DFT results

crystal	symmetry	case	experiment	method	remark	result
Ti3IrO(110) slab	Cmcm, No. 63	film 5.7 angstroms in thickness	-	r2SCAN+rVV10	doubtful: it includes the strain energy of another functional's geometry	E_surf 2.24 J/m2
ZnTiF6	Fm-3m, No. 225	neutral Ti-on-Zn antisite, 32 atoms per supercell	-	DFT-r2SCAN	-	net spin magnetization integrated over the cell 2 μ_B; max. atomic spin moment ms 0.890 μ_B
Pb8Se3Te2S3	P2/m	-	-	DFT-r2SCAN	-	strong-absorption edge at α = 10 × 10⁴ cm⁻¹ 1.586 eV; spectral reflectance at 589 nm 51.85 %; extinction coefficient κ (λ = 589 nm) 1.623; n at 193 nm 0.909; extinction coefficient κ (λ = 193 nm) 1.371
La3RuSn(010) slab	P2_1/m, No. 11	film 7.2 angstroms in thickness	-	DFT-HSE06	doubtful: it includes the strain energy of another functional's geometry	E_surf 0.92 J/m2
Rh2Co3(10-11) slab	R-3m, No. 166	film 8.9 angstroms in thickness	-	MS-PBEl	doubtful: it includes the strain energy of another functional's geometry	E_surf 2.40 J/m2
InGaAsSb(110) slab	P4mm, No. 99	film 16.1 angstroms in thickness	-	DFT-HSE06	-	calculated bandgap energy 0.00 eV
MgZnSSe	Pm, No. 6	-	-	DFT-HSE06	-	calculated bandgap energy 3.07 eV
Cd5HgO6	C2/m, No. 12	-	-	PET-MAD-S 1.6 (machine-learned potential)	-	average volume per atom 13.2 Å3/atom
D024 ZrPt3(0001) slab	-	film 6.9 angstroms in thickness	-	DFT-PBEsol	-	workfunction 5.08 eV
V2CGe(11-20) slab	R3m, No. 160	film 5.9 angstroms in thickness	bulk V2CGe (MAX phase, P63/mmc): band gap = 0 eV (a metal, no gap)	DFT-HSE06	-	calculated bandgap energy 0.00 eV
Sr2FeO3Br	P4/nmm	sheet, 2 layers	-	BEEF-vdW	doubtful	workfunction 5.26 eV
CuCrGeS4	C2/m, No. 12	neutral S-on-Ge antisite, 28 atoms per supercell	-	PBEsol+DMFT	-	largest long-lived d-shell local moment in the paramagnetic state 3.025 μ_B; max. instantaneous d moment 3.259 μ_B